With HSE06//r²SCAN+rVV10, we obtain for HF/hydroxylated m-HfO2(001), θ(HF) = 3.8 nm⁻², bridging OH before adsorption 7.6 nm⁻² (A = 1.05 nm² per surface cell) a vacuum level shift relative to the unmodified surface, referenced to the electrostatic potential deep in the slab of 0.23 eV.

Calculations on an isolated neutral Cd–Au atom pair (lowest-energy electronic solution found, vs. two non-interacting atoms) with scalar-relativistic ωB97M-V (remark: not checked against measurements) yield an interaction energy ΔE_int at 0.9 Å of 484.7 eV, an interaction energy ΔE_int at 1 Å of 309.4 eV, an interaction energy ΔE_int at 1.1 Å of 200.9 eV, an interaction energy ΔE_int at 1.2 Å of 131.6 eV, an interaction energy ΔE_int at 1.3 Å of 86.88 eV and an interaction energy ΔE_int at 1.4 Å of 57.32 eV.

With ωB97M-V//ωB97X-D3(BJ), we obtain for gaseous SOF3 (name: trifluorooxosulfur) an adiabatic electron affinity (AEA) of 4.34 eV.

Calculations on the gas-phase dissociative ionization e⁻ + AsCl2(NHMe) → AsCl2 + NHMe⁺ (rearranged) + 2 e⁻ with PBE0-D3(BJ)//ωB97X-D3(BJ) (remark: not checked against measurements) yield a thermochemical onset at 0 K of 8.77 eV.

Calculations on the reaction CHOH* → CH* + OH* on Ru/Si-terminated CsCl-type RuSi(110) with RPBE//rev-vdW-DF2 yield an activation barrier relative to the adsorbed reactant of 0.93 eV.

With r²SCAN+rVV10, we obtain for the etch step (*Si)2(*SiF)Si• + HBr(g) → (*Si)2(*SiF)SiBr + H(g) (the dangling bond taking Br from HBr) on Si(100)-(2×1):F with one F on each dimer atom (A = 1.18 nm² per surface cell) (remark: not checked against measurements) a ΔE_ads before reaction (negative if bound) of -0.30 eV, a ΔE_rxn (separated reactants → separated products) of 0.33 eV, an energy of the adsorbed product state with respect to the separated reactants of 0.29 eV and a desorption energy of the gaseous reaction product of 0.04 eV.

With r²SCAN+rVV10, we obtain for a gain peak (mostly the antisymmetric N-H stretch of hydrogen-bonded NH2 bonded to Si) in the infrared difference spectrum (after less before, reacting groups only, field normal to the surface, 20 cm-1 line width) of the step N-H* + Hf(NEtMe)4 → N-Hf(NEtMe)3* + HNEtMe on β-Si3N4(0001) surface terminated with 6.0 NH2 and 6.0 NH per nm² (A_cell = 1.5 nm²) (remark: such values missed their lab check in r2SCAN+rVV10; the product may have lower forms) a harmonic frequency ω of 3567 cm⁻¹.

Calculations on loss of a C atom from CH3C(C)C(CC)CHCHCC* to the Ru(0001) surface, leaving CH3C(C)C(C)CHCHCC* + C* with rev-vdW-DF2 (remark: not checked against measurements) yield an energy of reaction with all species adsorbed separately of -0.53 eV.

With r²SCAN, we obtain for Pt incorporated on the Zn sublattice in GaInZnO4 (R3m) (ordered model, q = +2, spin moment 2 μB) a d(Pt–O) to the closest O atom of 1.99 angstrom, a spring constant for stretching between platinum and the closest oxygen atom of 11.8 eV/Å², a d(Pt–O) for the 2nd–4th nearest O atoms of 2.03 angstrom, a radial force constant kr between Pt and each of the 2nd to 4th closest neighbouring O atoms of 6.5 eV/Å², a d(Pt–O) for the 5th nearest O atom of 2.06 angstrom and a Pt–O stretching force constant for the 5th nearest O atom of 9.2 eV/Å².

Calculations on the reaction Mo(N(CH3)2)2* → Mo(CH3NCH2)(N(CH3)2)* + H* on Mo(111) with harmonic transition-state theory on r²SCAN+rVV10//rev-vdW-DF2 (remark: the same calculation in rev-vdW-DF2 missed its lab check on barriers) yield a log10 of the forward rate constant in s⁻¹ at 200 °C of 9.1, a log10 of the forward rate constant in s⁻¹ at 300 °C of 9.8, a log10 of the forward rate constant in s⁻¹ at 400 °C of 10.3 and a log10 of the backward rate constant in site⁻¹ s⁻¹ at 300 °C and unit coverages of 5.8.

With rev-vdW-DF2, we obtain for P_ad on free-standing ML 2H-MoTe2 a favoured charge state q for EF in the middle of the gap of 0.00 e.

With r²SCAN+rVV10, we obtain for hydroxylated rutile SnO2(110), with 4.7 terminal OH and 4.7 bridging OH per nm², after adsorbing 3.1 HF per nm² (A = 1.29 nm² per surface cell) (remark: from a provisional projection; sensitive to the slab's thickness) an ICOHP(H-O), mean for added H bonded to 1 O of -9.26 eV and a mean ICOBI per H–O bond, added H with 1 O neighbours of 0.78.

With r²SCAN with semicore states, we obtain for an O atom (bonded to 1 In and 3 Zn at 1.99 to 2.22 Å) in amorphous InGaZnO_x (In/Ga/Zn molar ratio 1/3/6) (defect-free quenched configuration #2) (remark: such values missed their lab check; a learned potential made the glass) a ¹⁷O quadrupolar coupling constant C_Q of 3.28 MHz.

With transition-state theory on rev-vdW-DF2//r²SCAN+rVV10, we obtain for the reaction O-H* + MoCl5 → O-MoCl4* + HCl at a full inhibitor layer of acetic acid (bound by AcOH + OH* → C2H3O2* + H2O; 3.9 per nm²), less one molecule per cell, on amorphous Ta2O5 with 4.7 OH per nm² (1.27 nm² cell, gas at 10 Pa) (remark: not checked against measurements; one patch of a glass that a learned potential made; the slab has a lower form; with estimated vibrations) a log₁₀ of the net reaction rate per surface site (s⁻¹) at 250 °C, side reactions ignored of 3.0, a log₁₀ of the net reaction rate per surface site (s⁻¹) at 400 °C, side reactions ignored of 2.7 and a log₁₀ of the net reaction rate per surface site (s⁻¹) at 550 °C, side reactions ignored of 2.2.

Calculations on Ti incorporated on the Al sublattice adjacent to C incorporated on the N sublattice in AlN (lowest-energy configuration for each charge state) with DD-r²SCAN (remark: not checked against measurements) yield a (0/1+) donor level above the valence band of 1.20 eV, a pressure coefficient of the energy separation from the VBM up to the (+1/0) level of 0 meV/GPa and a shift per unit pressure of the (+1/0) trap depth measured from the conduction band edge, EC − ET of 44 meV/GPa.

With CCSD(T)//ωB97X-D3(BJ), we obtain for the dissociative attachment process e + SiF3(O2CH) → F⁻ + SiF2(O2CH) in the gas phase (remark: not checked against measurements) a thermochemical onset at 0 K of 3.51 eV.

With scalar-relativistic ωB97M-V, we obtain for an isolated neutral H–Lu atom pair (lowest-energy state found, classical scattering from the repulsive branch, as a function of c.m. collision energy) (remark: not checked against measurements) a diffusion cross-section Q⁽¹⁾ at E = 100 eV of 1.16 Å², a diffusion cross-section Q⁽¹⁾ at E = 300 eV of 0.564 Å², a diffusion cross-section Q⁽¹⁾ at E = 1000 eV of 0.220 Å² and a diffusion cross-section Q⁽¹⁾ at E = 3000 eV of 0.0815 Å².

Calculations on the reaction 7 Al(CH3CH(CH2)CH3)3(g) + TiBr4(g) → Al3Ti(s) + 4 Al(CH3CH(CH2)CH3)2Br(g) + 13 CH3C(CH2)CH3(g) + 13/2 H2(g) with rev-vdW-DF2 (remark: this method missed its lab check, putting depositions too far uphill) yield a reaction energy without zero-point or thermal corrections of 7.49 eV, a ΔG at 200 °C with each gas at 1 bar of -5.39 eV, a ΔG at 300 °C with each gas at 1 bar of -7.68 eV and a ΔG at 400 °C with each gas at 1 bar of -9.99 eV.

Calculations on the H3PO4-induced splitting of the Si–N bond in a water-solvated silicon nitride cluster (Si(NH2)2(OH)-N(SiH3)2) (extra explicit waters: 3, etchant: 1 M, mechanism: associative) with ωB97M-V/SMD//B3LYP-D4 (remark: this method missed its lab check; the change with temperature is unreliable; probably overstates the barrier, as another protonated group would leave first; ωB97M-V's Si-N barriers are far below those from measured etch rates) yield an effective activation Gibbs energy at 80 °C (maximum rise above the lowest preceding minimum, reactants and off-path minima included) of 55.7 kJ mol⁻¹, a log10 of the per-bond transition state theory rate in s⁻¹ at 80 °C in 1 M etchant of 4.6, an effective activation Gibbs energy at 160 °C (maximum rise above the lowest preceding minimum, reactants and off-path minima included) of 56.5 kJ mol⁻¹ and a log10 of the per-bond transition state theory rate in s⁻¹ at 160 °C in 1 M etchant of 6.1.

With r²SCAN-D4//ωB97X-D3(BJ), we obtain for the gas-phase dissociative ionization e⁻ + Mo(CO)3(CNMe) → Mo(CO)3⁺ + CNMe + 2 e⁻ (CNMe: methyl isocyanide) (remark: not checked against measurements) a thermochemical onset at 0 K of 10.10 eV.

Calculations on an isolated neutral Cl–Rb atom pair (lowest-energy electronic solution found) with scalar-relativistic r²SCAN yield an E_HOMO at R = 1.1 Å of -2.67 eV, an E_HOMO at R = 1.2 Å of -2.82 eV, an E_HOMO at R = 1.3 Å of -2.76 eV, an E_HOMO at R = 1.4 Å of -2.64 eV, an E_HOMO at R = 1.5 Å of -2.65 eV and an E_HOMO at R = 1.6 Å of -2.39 eV.

With r²SCAN with semicore states, we obtain for an In atom (bonded to 7 O at 2.05 to 2.42 Å) in amorphous oxide of In and Ga in the atomic ratio 1:1 (defect-free quenched configuration #1) (remark: such values missed their lab check, which had only other elements; a learned potential made the glass) a C_Q(¹¹⁵In) of -338 MHz.

With r²SCAN+rVV10, we obtain for the etch step (*O)3Sn(OH) + HF(g) → (*O)3SnF + H2O(g) (HF replacing OH; Sn in place of the reacting Si atom) on α-cristobalite SiO2(101) surface with 4.9 single silanols/nm² (1.63 nm² slab model) (remark: a lower adsorbed state, with the proton already passed, may exist) a ZPE(adsorbed reactant state) − ZPE(separated reactants) of 0.09 eV.

With HISS, we obtain for N-doped amorphous In-Zn-O (one N_O, In:Zn = 1:2) (on a threefold O site with Zn neighbors at 1.86, 1.90 and 1.90 Å in the pristine host, Fermi energy at the conduction band edge, with respect to ½N2 and ½O2) (remark: a learned potential made the glass; not checked against measurements, and a related check on crystals missed; one site in one model) an E_form, charge state +1 of 5.68 eV and an E_form, charge state -1 of 4.05 eV.